Computed values

When Li2SiTeO6 [R3] is calculated with DD-r²SCANH with spin-orbit coupling, the bandgap difference (lowest direct − fundamental, DD-r2SCANH) is 0.21 eV.